Computed values

Calculations on the MgHg3S4(001) surface [I-42m] with r²SCAN yield a γ_surf of 0.22 J/m2.